{"compound": "Nb₂CN", "space_group": "Cmc2₁", "system": "(110) surface, thickness t = 12.4 Å", "method": "r2SCAN+SOC", "E_vac − EF [eV]": 2.9}
{"compound": "Ca₃PdCu intermetallic", "system": "(010) thin film, around 8 Å in thickness, indices relative to the ordered structure's axes", "method": "HSE06", "remark": "doubtful: this k-mesh is coarse for a metal", "E_vac − EF [eV]": 2.9}
{"compound": "uranium tungsten carbide UWC₂", "space_group": "Pnma", "system": "(001) surface, thickness t = 16.5 Å", "method": "HSE06", "E_vac − EF [eV]": 5.1}
{"compound": "BaAu3Ge", "system": "(100) film, about 12 Å thick (on the ordered crystal's own axes), with Ag for the outermost Au", "method": "r²SCAN", "E_vac − EF [eV]": 3.6}
{"compound": "Sc₃PdAg₂ intermetallic", "space_group": "P4/mmm", "system": "(110) surface, thickness t = 9.4 Å", "method": "HISS", "E_vac − EF [eV]": 3.6}
{"compound": "BaRhPtIn₂ intermetallic", "space_group": "P4/nmm", "system": "(100) surface, thickness t = 4.6 Å", "method": "r²SCAN", "E_vac − EF [eV]": 3.3}
{"compound": "Co₄PdNi₃ intermetallic", "space_group": "C2/m", "system": "(010) surface, thickness t = 6.3 Å", "method": "PBEsol", "E_vac − EF [eV]": 4.6}
{"compound": "MgHf₂Ni₂ intermetallic", "space_group": "P4/mbm", "system": "(100) surface, thickness t = 3.6 Å", "method": "r²SCAN", "E_vac − EF [eV]": 3.6}
{"compound": "TaSiTe", "space_group": "P4/nmm", "system": "two-dimensional (2D) nanosheet, 2-layer-thick film", "method": "r2SCAN+rVV10", "E_vac − EF [eV]": 4.3}
{"compound": "Y₃IrNi₂Al₃ intermetallic", "space_group": "P6̄2m", "system": "(101̄0) surface, thickness t = 18.1 Å", "method": "HSE06", "E_vac − EF [eV]": 3.0}
{"compound": "InSb2Te4", "system": "neutral In vacancy in a sheet, 28-atom cell", "method": "MS0", "E_vac − EF [eV]": 4.5}
{"compound": "nickel antimonide Ni₈Sb", "space_group": "I4/mmm", "system": "(101) surface, thickness t = 12.9 Å", "method": "vdW-DF-C09", "E_vac − EF [eV]": 4.6}
{"compound": "cesium copper manganese chloride Cs₂CuMnCl₆", "space_group": "I4/mmm", "system": "(100) surface, thickness t = 10.8 Å", "method": "r²SCAN", "E_vac − EF [eV]": 5.7}
{"compound": "BaCaLa intermetallic", "space_group": "P4/nmm", "system": "(100) surface, thickness t = 5.9 Å", "method": "r²SCAN", "E_vac − EF [eV]": 2.6}
{"compound": "VMnAl2", "space_group": "F-43m", "system": "(110) surface, 12.4 Å film", "method": "r2SCAN+rVV10", "remark": "doubtful", "E_vac − EF [eV]": 4.5}
{"compound": "CaSc₄Zn₅ intermetallic", "space_group": "P4/mmm", "system": "(110) surface, thickness t = 9.5 Å", "method": "r²SCAN", "E_vac − EF [eV]": 3.7}
{"compound": "La₈Zn intermetallic", "space_group": "I4/mmm", "system": "(110) surface, thickness t = 7.5 Å", "method": "r²SCAN", "E_vac − EF [eV]": 2.9}
{"compound": "MoPd₇ intermetallic", "space_group": "I4/mmm", "system": "(100) surface, thickness t = 7.8 Å", "method": "PBEsol", "E_vac − EF [eV]": 5.0}
{"compound": "VMo₄GeSi₂", "space_group": "I4/mcm", "system": "(101) surface, thickness t = 8.6 Å", "method": "HSE06", "E_vac − EF [eV]": 4.3}
{"compound": "Y₆Bi₃TeSe₂", "space_group": "C2/m", "system": "(010) surface, thickness t = 19.2 Å", "method": "r2SCAN+SOC", "E_vac − EF [eV]": 3.1}
{"compound": "Y₃Co intermetallic", "space_group": "Pnma", "system": "(001) surface, thickness t = 12.3 Å", "method": "PBEsol", "E_vac − EF [eV]": 3.4}
{"compound": "MgTiIrPt", "space_group": "I-4m2", "system": "(100) surface, 10.3 Å film", "method": "r²SCAN", "E_vac − EF [eV]": 4.5}
{"compound": "IrCo", "system": "(010) film, about 8 Å thick ({0001} on the underlying hexagonal axes), with Ru for the outermost Co", "method": "PBEsol", "E_vac − EF [eV]": 5.4}
{"compound": "TaW₄Mo intermetallic", "space_group": "P2₁/m", "system": "(001) surface, thickness t = 15.5 Å", "method": "r²SCAN", "E_vac − EF [eV]": 3.9}